* Cu4GeSe4 (R3m, No. 160): r²SCAN G 24 GPa, E-modulus 62 GPa
* L21 AlNbRu2: r²SCAN G 135 GPa, E-modulus 343 GPa
* Hf3C2 (Fddd): r²SCAN G 126 GPa, E-modulus 306 GPa
* La4IrCu2Si3HBr (P3m1): r²SCAN G 37 GPa, E-modulus 95 GPa
* Ga2MgTe2Se2 (C2, No. 5): r²SCAN+rVV10 G 19 GPa, E-modulus 49 GPa
* AcNaOTe (P4/nmm, No. 129): r²SCAN+rVV10 G 30 GPa, E-modulus 75 GPa
* Ca2SrGeI2 (F222, No. 22): r²SCAN+rVV10 G 16 GPa, E-modulus 41 GPa
* Pt4Si (Cmmm): LDA G 78 GPa, E-modulus 213 GPa